Simulation summary

r²SCAN, of the electrons alone, at long wavelengths predicts that BeCu2SnTe4 [I-4] has a n_max − n_min of 0.029 and a refractive index of 3.630. r2SCAN predicts that InMg2Pd3 [R-3m] has a mean atomic volume of 18.2 Å³ per atom.